According to r²SCAN+rVV10, PuB6O12 in R-3, No. 148 (remark: the magnetic order is undecided) has a magnetic moment per atom of 0.1 μ_B/atom.

At the r2SCAN level, Ba24(BO3)8P7F in Cm, No. 8 shows a crystal density of 4.61 g/cm^3, an E_hull (compound itself excluded from the hull) of 21 meV per atom and a cohesive energy Ec of 5.52 eV/atom.

At the r2SCAN level, Al4O2(BO4)(BO3) in Cmc21 shows a bulk elastic modulus of 172 GPa.

According to HSE06, La2MgZrO6 in P21/c has a calculated lowest direct bandgap of 5.94 eV.

According to r²SCAN+rVV10, LuTaOs2 in Fm-3m, No. 225 has a bulk elastic modulus of 241 GPa.

According to r2SCAN, NiPd2Sn6 in P-3m1, No. 164 has a cell volume per atom of 22 A^3/atom.

According to r²SCAN+rVV10, ordered MgTe0.25Se0.75 in I-42m, No. 121 has a bulk elastic modulus of 47 GPa.

At the r2SCAN level, the (110) surface of Eu3GaO in I4/mcm shows a specific surface energy of 0.7 J/m^2.

At the r2SCAN level, BaAcSiO3N in P2_1/c, No. 14 shows a crystal density of 6.91 g/cm^3, an E_hull (compound itself excluded from the hull) of 14 meV per atom and a cohesive energy Ec of 6.24 eV/atom.

At the r²SCAN+rVV10 level, CuGe2BP4 in I-4, No. 82 shows a shear modulus of 76 GPa and a modulus of elasticity of 185 GPa.

At the G₀W₀@HSE06 level, Mg3MnO4 in Cmmm (start: HSE06) shows a G0W0 quasiparticle band gap with an HSE06 starting point of 5.25 eV, a spin-conserving Eg^dir (G0W0/HSE06) of 5.25 eV, a spin splitting of the conduction band edge (HSE06+G0W0) of 0.00 eV and a VBM spin splitting (G0W0, HSE06 starting point) of 0.00 eV.

According to r2SCAN, the (101) face of Ni3CoTe8 in Pmma, No. 51 (spin-restricted) has a specific surface energy of 0.4 J/m^2.

According to r2SCAN, Sr3Ti14N21 in P3, No. 143 has a bulk elastic modulus of 152 GPa.

According to r2SCAN, W3Al in Pm-3n, No. 223 has a magnetic moment per atom of 0.0 μ_B/atom.

According to a learned potential, on slabs that it relaxed and DFT didn't, Ba3Tb2O6 in P4_2/mnm, No. 136 has a Wulff-averaged surface energy from slabs optimized by a machine learning interatomic potential without DFT relaxation of 0.86 J/m^2, a relative area of the predominant {hkl} family on the equilibrium crystal shape (ECS), from MLIP-optimized slabs without DFT reoptimization of 35 %, an equilibrium crystal shape (ECS) flatness (slabs relaxed by ML potential, not DFT) of 1, a Wulff shape elongation (MLIP-relaxed slabs, no DFT relaxation) of 1.04 and a Wulff particle sphericity Ψ (surface slabs relaxed by a machine-learning force field, not DFT) of 0.93.

At the r2SCAN level, InAlF4 in I4/mcm shows a crystal density of 4.41 g/cm^3, an E_hull (compound itself excluded from the hull) of 39 meV per atom and a cohesive energy Ec of 4.75 eV/atom.

At the r2SCAN level, KCr4S8 in R-3m, No. 166 (remark: the magnetic order is undecided) shows a highest magnetic moment on any atom of 2.38 Bohr magnetons, a Js of 0.00 T, a spin polarization ratio at the Fermi energy (absolute value) of 0.00 % and an energetic preference for ferromagnetism over the lowest-lying alternative ordering of -2 meV per magnetic atom.

At the r2SCAN level, La2MgTe3Se in Pnma, No. 62 shows a magnetic moment per atom of 0.0 μ_B/atom.

At the LDA level, PrNiGe3 in I4mm, No. 107 shows a shear modulus of 51 GPa and a modulus of elasticity of 132 GPa.

At the r2SCAN level, the (110) face of Be2SnSiN4 in Pc, No. 7 (remark: may be polar) shows a specific surface energy of 1.9 J/m^2.

According to GW (G₀W₀@r²SCAN), zinc arsenate in R3, No. 146 (start: r²SCAN) has a calculated E_gap of 5.4 eV.

According to r²SCAN+rVV10, SbP2N4 in R3m, No. 160 has a formation energy from the elements of -0.3 eV/atom.

According to r2SCAN, the (013) face of NbW3Mo2 in Imma, No. 74 has a specific surface energy of 3.4 J/m^2.

At the r²SCAN+U level, NiTc2O8 in P-3, No. 147 shows a shear modulus of 13 GPa and a modulus of elasticity of 31 GPa.

At the r²SCAN+D4 level, 1T-zirconium disulfide shows a crystal density of 3.71 g/cm^3 and an E_hull (compound itself excluded from the hull) of -57 meV per atom. Experiment gives it a density of 3.82 g/cm³ (hexagonal, 298 K).

At the PBEsol level, the (110) face of BeAl2C2 in I-42d, No. 122 shows a specific surface energy of 2.1 J/m^2.

At the r2SCAN level, Sc5O3N3 in Cmcm shows a shear modulus of 81 GPa and a modulus of elasticity of 214 GPa.

According to r2SCAN, Ca2PbSnSi2O10 in P-1, No. 2 has a crystal density of 5.11 g/cm^3, an E_hull (compound itself excluded from the hull) of 9 meV per atom and a cohesive energy Ec of 5.57 eV/atom.

According to r2SCAN, WRe2C2 in P6_3/mmc, No. 194 has a shear modulus of 282 GPa and a modulus of elasticity of 690 GPa.

At the HSE06 level, Lu2Ti3O7S2 in P2_1/m, No. 11 shows a formation energy from the elements of -3.0 eV/atom.

At the r2SCAN level, Co4NiPt in C2, No. 5 shows a spin polarization ratio at the Fermi energy (absolute value) of 68 % and an energetic preference for ferromagnetism over the lowest-lying alternative ordering of 25.9 meV per magnetic atom.

At the r²SCAN+rVV10 level, AgCuGaBS4 in I-4, No. 82 shows a crystal density of 4.59 g/cm^3, an E_hull (compound itself excluded from the hull) of 10 meV per atom and a cohesive energy Ec of 4.15 eV/atom.